DFT-r2SCAN run on Ti₂BiKO₆ (space group P4/mmm) (remark: doubtful) finished: harmonic mean of the directional hole effective masses = 1.520 mₑ
DFT-PBE run on CuSbF₄ (space group R3̄m) (remark: doubtful) finished: harmonic mean of the directional hole effective masses = 6.946 mₑ